Computed values

r2SCAN+rVV10 predicts that an unsupported (-111) nanosheet comprising 5 cationic layers of m-HfO2 (P21/c) (adsorbate density 1 HF/44 Å² on each face) (remark: not checked against measurements; sensitive to the arrangement of H; the k-mesh can miss a band edge) has a χ (from bulk CBM, face with higher E_vac) of 3.04 eV and a depth of the bulk conduction band minimum below vacuum on the lower-vacuum-level side of 2.31 eV.
one-shot HSE06 on r2SCAN+rVV10 orbitals and geometries predicts that a freestanding ZrO2 membrane with (011) faces and 8 cation layers, derived from the polar oIII polymorph (Pca2_1) (polarized along c, with Cl⁻ and H⁺ adsorbed on the positive and negative surfaces respectively, each at a coverage of 1 per 38 Å²) (remark: not checked against measurements; sensitive to the arrangement of H; the k-mesh can miss a band edge) has an electron affinity of the P+ face measured from the bulk E_C of 3.88 eV and an electron affinity (EA) based on the bulk conduction band edge, on the face with negative polarisation charge of 1.26 eV.
HSE06 on r2SCAN+rVV10 geometries gives a freestanding Hf0.5Zr0.5O2 membrane with (010) faces and 6 cation layers, derived from the polar oIII polymorph (Pca2_1) (polar axis: c, ordering: alternate Hf and Zr planes, adsorbate loading per face: 4 H2O per 27 Å²) (remark: not checked against measurements; some molecules are loosely bound and turn easily; sensitive to the arrangement of H; the k-mesh can miss a band edge) an E_vac − E_CBM(bulk) averaged over both faces of 2.90 eV.
one-shot HSE06 on r2SCAN+rVV10 orbitals and geometries predicts that I41/amd TiO2 (anatase) as a freestanding (001) slab 6 cation layers thick (2×2 lateral supercell (A = 57 Å²), top and bottom surfaces each carrying 3 HF) (remark: not checked against measurements; sensitive to the arrangement of H; one-shot gaps come out too wide in this compound; the k-mesh can miss a band edge) has an electron affinity E_vac − E_C (avg. of both sides) of 4.38 eV and a computed band gap (counting any surface states) of 4.11 eV.